Simulation summary

Within r2SCAN meta-GGA, Sr3ScSn2O9 [P-3m1, no. 164] is found to have a shear modulus of 83.5 GPa, a Young's modulus of 212 GPa, a Poisson ratio of 0.27, a density of 5.63 g/cm³, a hydrostatic bulk modulus of 153 GPa and a universal anisotropy index of 0.26.

Within r2SCAN meta-GGA, Ba2PtHfO6 [Fm-3m, no. 225] is found to have a theoretical least direct gap with spin-orbit coupling of 2.02 eV.

C12H10CuN6O3 [P-1, no. 2] was studied in HSE06 hybrid DFT, where its theoretical band gap equals 2.92 eV.

Within r²SCAN+U, CsLiNpBr6 [P-31c, no. 163] is found to have a band centre from the valence band top (filled shells, Br 4p) of -1.08 eV.